Computed values

- In2SbAs [P-4m2], +0.5% uniaxial strain along [110]: SevenNet-l3i5+D3(BJ) (machine-learned potential) E_strained − E_unstrained 0.075 meV/atom, uniaxial stress (+ tensile, − compressive) 0.154 GPa